Q: What does hybrid DFT (HSE06) give for AuSe2 in P21/m?
A: The computed lowest direct bandgap is 1.03 eV, the ρ is 7.87 g/cm^3 and the energy above the lowest-energy combination of other phases is 47 meV per atom.

Task: estimate the DFT (r2SCAN) result for GaHf4N3 in P63/mmc.
Answer: magnetic moment per atom 0.0 Bohr magnetons per atom

Q: What does HSEsol give for Rb2CuTaS4 in Fddd?
A: The computed lowest direct bandgap is 3.58 eV, the computed E_gap with SO coupling is 3.39 eV, the ρ is 4.07 g/cm^3 and the energy above the lowest-energy combination of other phases is -12 meV per atom.

Task: estimate the DFT (r2SCAN) result for La3SbSe2 in Immm.
Answer: ρ 6.27 g/cm^3, energy above the lowest-energy combination of other phases 8 meV per atom, cohesive energy per atom 5.25 eV/atom and DOS at E_F 0.50 per eV per atom